First-principles data

r2SCAN gives MgSc7In23TcS48 (space group R3, no. 146) a cell volume per atom of 21.9 Å³/atom.